orthorhombic-phase (100) Hf0.5Zr0.5O2 on top of a-SiO2, Zr atom (bonded to 6 O at 2.05 to 2.22 Å and 1 Cl at 2.40 Å; bonded to the added Cl; 1.7 Å into the orthorhombic Hf0.5Zr0.5O2 from the interface) at an O vacancy with added Cl (charge +1; 0.6 Å into the orthorhombic Hf0.5Zr0.5O2 from the interface) in a stack | HSE06 ΔSCF (remark: atoms' shifts narrowly missed their lab check; one small model of the interface; the alloy is an ordered stand-in) | ΔEB(Zr 3d) relative to the same atom in the defect-free system 0.45 eV
(001) silicon with Hf0.5Zr0.5O2 over an interlayer of SiO2, Zr atom (bonded to 6 O at 1.96 to 2.17 Å; 2.6 Å from the defect's centre; 0.2 Å into the amorphous SiO2 from the SiO2/Hf0.5Zr0.5O2 interface nearest the channel's lower face) at an O vacancy (charge 0; 0.8 Å into the amorphous SiO2 from the SiO2/Hf0.5Zr0.5O2 interface nearest the channel's lower face) in a stack | r2SCAN ΔSCF on HSE06 geometries (remark: atoms' shifts narrowly missed their lab check; one small model of the interface; atoms move off their sites; without the defect, a final state kept from drawing electrons into an empty level; a final state kept from drawing electrons into an empty level) | ΔEB(Zr 3d) relative to the same atom in the defect-free system -0.02 eV
a-ZrO2/a-Al2O3 stack, Zr atom (bonded to 6 O at 2.01 to 2.18 Å; 2.7 Å from the defect's centre; 3.0 Å into the amorphous ZrO2 from the interface) at interstitial H (charge +1; 4.1 Å into the amorphous ZrO2 from the interface) in a stack | HSE06 ΔSCF (remark: atoms' shifts narrowly missed their lab check; one small model of the interface) | Zr 3d XPS peak shift toward higher binding energy from the average position inside the amorphous ZrO2 before the defect is introduced 0.12 eV
monoclinic ZrO2 in P2_1/c, (Ga_Zr–C_O) defect complex, charge +1, on the O site with 3 Zr at 2.05 to 2.16 Å, atom: Zr with 6 O at 2.05 to 2.28 Å and 1 C at 2.40 Å, 2.1 Å from the defect | PBEsol ΔSCF on r2SCAN geometries (remark: such values missed their lab check, which had only other elements) | change in zirconium 3d binding energy from its perfect-crystal value -0.37 eV